{"formula": "zincblende SiGe", "case": "P_i diffusion, an ordered alloy, path: the lowest for long-range travel, charge +1", "xc": "r2SCAN meta-GGA", "remark": "a rival form or path lies close; not checked against measurements", "migration volume (positive if pressure raises the barrier) [Å³]": -3.5, "lowest slope of migration energy vs. tensile biaxial strain in the (001) plane among hop orientations [meV/%]": -14, "dE_m/dε for in-plane biaxial strain, (001) plane (ε > 0 in tension, max. over orientations) [meV/%]": 76, "lowest (signed) strain coefficient of the migration energy among orientations, under uniaxial tension along [110] [meV/%]": -73, "maximum strain derivative of the migration barrier over orientations, uniaxial stress along [110] (tensile strain positive) [meV/%]": 94}
{"formula": "indium zinc oxide (amorphous, 1 In per 1 Zn)", "case": "Zn atom (bonded to 4 O; 3.01 Å from the defect) at interstitial H (charge +1; as a hydroxyl; nearest metals Zn at 2.5 Å, Zn at 2.6 Å, Zn at 2.6 Å, Zn at 2.7 Å and Zn at 2.7 Å)", "xc": "HSE06 on r2SCAN geometries", "remark": "such values missed their lab check; a learned potential made the glass; the structure isn't a minimum in HSE06; includes a lasting rearrangement of the glass", "⁶⁷Zn quadrupolar coupling constant C_Q [MHz]": 10.9}
{"formula": "isolated neutral Sn–Ba diatomic system", "case": "lowest state found, impact parameter b = 0, vs. Ecm", "xc": "scalar-relativistic CCSD(T)", "remark": "not checked against measurements", "r_min(E = 1 eV) [Å]": 2.419, "r_min(E = 3 eV) [Å]": 2.216, "r_min(E = 10 eV) [Å]": 1.932, "r_min(E = 30 eV) [Å]": 1.637, "r_min(E = 100 eV) [Å]": 1.297, "r_min(E = 300 eV) [Å]": 1.015}
{"formula": "non-crystalline InGaZnO4 formed by cooling at 3 kelvin per picosecond", "case": "15 non-hydroxyl O atoms (those within 4 Å of the defect) at interstitial H (charge -1; as a hydroxyl; nearest metals Ga at 2.4 Å, In at 2.5 Å, In at 2.8 Å, In at 3.2 Å and Zn at 3.3 Å)", "xc": "r2SCAN meta-GGA", "remark": "not checked against measurements; a learned potential made the glass; it may ionize in a larger cell; metals trap two of the electrons, and in HSE06 such forms are almost never as stable as charge +1; includes a lasting rearrangement of the glass; without the cell's charged background, about 0.2 eV higher per unit of positive charge", "initial-state contribution to the mean oxygen 1s binding-energy shift from the same atoms in the absence of the defect [eV]": -0.02}